Simulation summary

tetragonal polymorph of ZrO2 (P42/nmc) with 6.25% of its cation sites taken by Y and 6.25% by Nb, in-plane lattice fixed to the polar phase's (001) plane at 0% biaxial strain, most stable orientation of this phase, one Zr28Y2Nb2O64 special quasirandom structure | LDA (remark: not checked against measurements) | short lattice constant of the pseudocubic cell 5.023 angstrom | intermediate axis length of the pseudocubic unit cell 5.029 angstrom | maximum pseudocubic lattice parameter 5.217 angstrom
Ce-doped m-ZrO2 (P21/c), 12.5 cat% Ce, in-plane lattice fixed to the polar phase's (001) plane at -2% biaxial strain, most stable orientation of this phase, one Zr28Ce4O64 special quasirandom structure | PBEsol (remark: not checked against measurements; the monoclinic phase is strongly distorted) | short lattice constant of the pseudocubic cell 5.000 angstrom | intermediate axis length of the pseudocubic unit cell 5.184 angstrom | maximum pseudocubic lattice parameter 5.448 angstrom
monoclinic (P21/c) Hf0.5Zr0.5O2 with Se on 3.12% of the anion sites, fully relaxed, single Hf16Zr16O62Se2 SQS | LDA (remark: not checked against measurements) | short lattice constant of the pseudocubic cell 5.100 angstrom | intermediate axis length of the pseudocubic unit cell 5.197 angstrom | maximum pseudocubic lattice parameter 5.215 angstrom
tetragonal (P42/nmc) ZrO2 with Sc on 3.12% of the cation sites and F on 1.56% of the anion sites, stress-free, one quasi-random Zr31ScO63F cell | r2SCAN+rVV10 (remark: not checked against measurements) | short lattice constant of the pseudocubic cell 5.082 angstrom | intermediate axis length of the pseudocubic unit cell 5.082 angstrom | maximum pseudocubic lattice parameter 5.200 angstrom
antipolar orthorhombic Pbca ZrO2 with a titanium cation fraction of 6.25%, in-plane lattice fixed to the polar phase's (001) plane at +2% biaxial strain, most stable orientation of this phase, one Zr30Ti2O64 special quasirandom structure | PBEsol (remark: not checked against measurements) | short lattice constant of the pseudocubic cell 4.918 angstrom | intermediate axis length of the pseudocubic unit cell 5.131 angstrom | maximum pseudocubic lattice parameter 5.354 angstrom
antipolar Pbca Hf0.5Zr0.5O2 co-doped with 6.25% La and 6.25% Al on the cation sublattice and charge-compensated by 3.12% vacancies on the O sublattice, fully relaxed, single Hf14Zr14La2Al2O62 SQS | LDA (remark: not checked against measurements) | short lattice constant of the pseudocubic cell 5.008 angstrom | intermediate axis length of the pseudocubic unit cell 5.060 angstrom | maximum pseudocubic lattice parameter 5.146 angstrom
antipolar orthorhombic (Pbca) HfO2 co-doped with 12.5 cat.% La and 12.5 cat.% Nb, fully relaxed, single Hf24La4Nb4O64 SQS | PBEsol (remark: not checked against measurements) | short lattice constant of the pseudocubic cell 5.060 angstrom | intermediate axis length of the pseudocubic unit cell 5.114 angstrom | maximum pseudocubic lattice parameter 5.260 angstrom
monoclinic (P21/c) ZrO2 with Mg on 3.12% of the cation sites and compensating vacancies on 1.56% of the O sites, clamped to the polar phase's (111) plane at 0% biaxial strain, in its own lowest orientation, one quasi-random Zr31MgO63 cell | PBEsol (remark: not checked against measurements; the monoclinic phase is strongly distorted) | short lattice constant of the pseudocubic cell 5.086 angstrom | intermediate axis length of the pseudocubic unit cell 5.180 angstrom | maximum pseudocubic lattice parameter 5.377 angstrom
tetragonal polymorph of ZrO2 (P42/nmc) with 6.25% of its cation sites taken by La and 6.25% by Ta, in-plane lattice fixed to the polar phase's (001) plane at 0% biaxial strain, most stable orientation of this phase, one Zr28La2Ta2O64 special quasirandom structure | r2SCAN+rVV10 (remark: not checked against measurements) | short lattice constant of the pseudocubic cell 5.097 angstrom | intermediate axis length of the pseudocubic unit cell 5.114 angstrom | maximum pseudocubic lattice parameter 5.290 angstrom
tetragonal polymorph of ZrO2 (P42/nmc) with titanium replacing 12.5% of the host cations, in-plane lattice fixed to the polar phase's (111) plane at +2% biaxial strain, most stable orientation of this phase, one Zr28Ti4O64 special quasirandom structure | r2SCAN+rVV10 (remark: not checked against measurements; the tetragonal cell is distorted, and is tetragonal only on average) | short lattice constant of the pseudocubic cell 5.064 angstrom | intermediate axis length of the pseudocubic unit cell 5.085 angstrom | maximum pseudocubic lattice parameter 5.283 angstrom
tetragonal (P42/nmc) ZrO2 with Si on 6.25% of the cation sites, with the dopants filling adjacent cation planes in turn, normal to the polar phase's c axis, stress-free, Zr30Si2O64 cell | HSE06 (remark: not checked against measurements; the tetragonal cell is distorted, and is tetragonal only on average) | short lattice constant of the pseudocubic cell 5.055 angstrom | intermediate axis length of the pseudocubic unit cell 5.067 angstrom | maximum pseudocubic lattice parameter 5.211 angstrom
t-phase ZrO2 (P42/nmc) with 6.25% Sr (cation-site basis) and 3.12% compensating O vacancies (O-site basis), in-plane lattice fixed to the polar phase's (001) plane at -2% biaxial strain, most stable orientation of this phase, one Zr30Sr2O62 special quasirandom structure | LDA (remark: not checked against measurements) | short lattice constant of the pseudocubic cell 4.921 angstrom | intermediate axis length of the pseudocubic unit cell 5.108 angstrom | maximum pseudocubic lattice parameter 5.129 angstrom